r²SCAN+rVV10 run on ScSiTe3 [R-3] finished: V/N = 31 Å³ per atom
G0W0@r²SCAN run on InAlO3 [P63/mmc] finished: calculated minimum direct gap minus fundamental gap from G0W0, excluding exciton binding = 0.43 eV
Boltzmann equation in PET-OMat, on a structure that the potential relaxed and DFT didn't run on Ni4VO5 [I4/m], temperature: 300 finished: mode-averaged relative phonon linewidth ⟨Γ/ω⟩ (MLFF + BTE, 300 K) = 3.00 %, κ_C/(κ_P + κ_C) at 300 K (phonon BTE, ML potential) = 5.60 %, τ_4ph⁻¹/τ_tot⁻¹ for heat-carrying phonons at T = 300 K (machine-learned potential, Boltzmann equation) = 4.5 %, phonon mean free path at 50% cumulative lattice thermal conductivity at 300 K (BTE, machine-learning potential) = 42.3 nm
r²SCAN+rVV10 run on InLiSb2 [Pca21] finished: V/N = 28 Å³ per atom